DFT results

We ran r2SCAN on Sc10Sn3Bi3 (P-62m, hexagonal) and found that its 3d orbital population per Sc atom (occupied states) is 1.9, its occupied Sc 3d band centre relative to E_F is -1.56 eV, its 5s orbital population per Sn atom (occupied states) is 1.4, its occupied Sn 5s band centre relative to E_F is -7.85 eV, its 5p orbital population per Sn atom (occupied states) is 3.4 and its occupied Sn 5p band centre relative to E_F is -2.47 eV.

We ran r2SCAN+rVV10 on EuMnBi2 (I4/mmm, tetragonal) and found that its d ln μ/d ln V of the magnetic moment μ is 0.12 and its hydrostatic bulk modulus is 39.3 GPa.